Computed values

DFT (r2SCAN) run on TaVB4 [#71] finished: plasma frequency ω_p = 4.72 eV, square root of the mean-square Fermi velocity = 5.39 ×10⁵ m/s, product of resistivity and mean free path = 12.7 ×10⁻¹⁶ Ω m², ħω_p,min = 4.27 eV, plasma frequency along the direction where it is highest = 5.06 eV, ρ × λ (best axis) = 11.3 ×10⁻¹⁶ Ω m²
DFT (r2SCAN) run on SrMgPtAg [#160] finished: plasma frequency ω_p = 4.62 eV, square root of the mean-square Fermi velocity = 7.72 ×10⁵ m/s, product of resistivity and mean free path = 18.9 ×10⁻¹⁶ Ω m², ħω_p,min = 3.55 eV, plasma frequency along the direction where it is highest = 5.07 eV, ρ × λ (best axis) = 16.8 ×10⁻¹⁶ Ω m²
DFT (r2SCAN) run on SrLa2YRu [P4/mmm] finished: plasma frequency ω_p = 2.82 eV, square root of the mean-square Fermi velocity = 3.54 ×10⁵ m/s, product of resistivity and mean free path = 22.8 ×10⁻¹⁶ Ω m², ħω_p,min = 2.49 eV, plasma frequency along the direction where it is highest = 2.97 eV, ρ × λ (best axis) = 21.1 ×10⁻¹⁶ Ω m²
DFT (r2SCAN) run on Pt4AgBi [#216] finished: plasma frequency ω_p = 4.58 eV, square root of the mean-square Fermi velocity = 4.59 ×10⁵ m/s, product of resistivity and mean free path = 11.1 ×10⁻¹⁶ Ω m²